First-principles data

[DFT (r2SCAN)] orthorhombic Al2CuW in Cmmm, No. 65: unscreened Drude plasma energy = 5.87 eV, unscreened plasma energy (minimum over polarisation directions) = 5.57 eV, lowest plasmon energy ħω_pl = 18.57 eV, solar absorptance at zero transmittance = 43 %, T_lum (film thickness 10 nm) = 26 %, hyperbolic bandwidth = 0.00 eV
[DFT (r2SCAN)] monoclinic Ag6Ca2Sn in C2/m, No. 12: worst-axis ρ_0λ = 28.7 ×10⁻¹⁶ Ω m²
[DFT (r2SCAN)] Ba2AlRuO6 in Fm-3m: single-crystal elastic constant C11 = 269 GPa, single-crystal elastic constant C12 = 127 GPa, single-crystal elastic constant C44 = 134 GPa
[DFT (r2SCAN)] orthorhombic CoPS in Pbca, No. 61: average Co Bader charge = 0.44 e, average P Bader charge = 0.18 e, average S Bader charge = -0.62 e
[DFT (r2SCAN)] monoclinic Pd8Pt2Te in C2/m, No. 12: average Pd Bader charge = -0.01 e, average Pt Bader charge = -0.19 e, average Te Bader charge = 0.45 e
[r2SCAN+U+rVV10] monoclinic Cl6Co2Cs in C2/m, No. 12: heat of formation = -1.2 eV/atom
[DFT (r2SCAN)] hexagonal C2CuSTi4 in P-6m2, No. 187: Re(ε) at 633 nm = 1.9, dielectric loss factor ε″ at 633 nm wavelength = 15
[r2SCAN+rVV10] triclinic C21H21NO in P1, No. 1: valence-band separation E_v1 − E_v2 = 0.39 eV